First-principles data

Q: What does PBE0-D3(BJ)//ωB97X-D3(BJ) give for gaseous Mo(acac)3⁺ (triplet, cation of: tris(acetylacetonato)molybdenum) (remark: the singlet is spin-contaminated, so the true gap is probably about twice this)?
A: The electronic energy of the singlet relative to the triplet is 0.31 eV.